Calculated properties

Al4CoIr5 (P4/mmm, tetragonal) | r2SCAN (remark: doubtful: it includes the strain energy of another functional's geometry) | formation energy from the elements -0.82 eV/atom
InMn4Ti (F-43m, cubic) | AM05 (remark: doubtful: it includes the strain energy of another functional's geometry) | formation energy from the elements 0.37 eV/atom
AlNi4La2Si3 (P-4m2, tetragonal) | r2SCAN | formation energy from the elements -0.75 eV/atom
Er2CuO4 (I4/mmm) | PBEsol | formation energy from the elements -2.63 eV/atom
Sc4PtNi2Al (R-3m) | MACE-MPA-0 (machine-learned potential) | formation energy from the elements -0.67 eV/atom
Co7Mn (P4/mmm, tetragonal) | r2SCAN | formation energy from the elements 0.04 eV/atom
MgZnO2 (P3m1) | PBEsol+D3 | formation energy from the elements -2.16 eV/atom
FeZrScGe2 (C2/m, monoclinic) | PBEsol | formation energy from the elements -0.76 eV/atom
TiFe5 (F-43m) | r2SCAN (remark: doubtful) | formation energy from the elements -0.11 eV/atom
Ga4Pd2CaSrSi2 (C2, monoclinic) | HSE06 | formation energy from the elements -0.63 eV/atom
Cd4S2SeTe (I-42m, tetragonal) | PBEsol | formation energy from the elements -0.53 eV/atom
Ga2Sc (P6/mmm, hexagonal) | revTPSS | formation energy from the elements -0.65 eV/atom
SrAgAuSiTe3Se (P1) | SCAN (remark: doubtful: it includes the strain energy of another functional's geometry) | formation energy from the elements -0.60 eV/atom
ZnSn5Mg2O8 (P4mm, tetragonal) | TM (remark: doubtful: it includes the strain energy of another functional's geometry) | formation energy from the elements -1.59 eV/atom
CdPbTeSe (P4/mmm, tetragonal) | r2SCAN | formation energy from the elements -0.46 eV/atom
GaLuO3 (Imma, orthorhombic) | PBEsol | formation energy from the elements -2.72 eV/atom
Ag3Au2Sc2 (C2/m, monoclinic) | PET-MAD-S 1.6 (machine-learned potential) | formation energy from the elements -0.45 eV/atom
Hg2Cd2S3Te (P4mm) | PBEsol | formation energy from the elements -0.25 eV/atom
Mn4GaAl (Cmmm) | LDA (remark: doubtful: it includes the strain energy of another functional's geometry) | formation energy from the elements -0.22 eV/atom
BiAu2Se (R-3m, rhombohedral) | rVV10 (remark: doubtful: it includes the strain energy of another functional's geometry) | formation energy from the elements 0.04 eV/atom
BaBi2 (C2/m) | BLYP | formation energy from the elements -0.61 eV/atom
CuAuK2Te2 (C2/m, monoclinic) | PBEsol+D3(BJ) | formation energy from the elements -0.46 eV/atom
ScSF (Pmmn, orthorhombic) | RPA@r2SCAN | formation energy from the elements -2.98 eV/atom
Pt7V5 (C2/m, monoclinic) | PBEsol | formation energy from the elements -0.56 eV/atom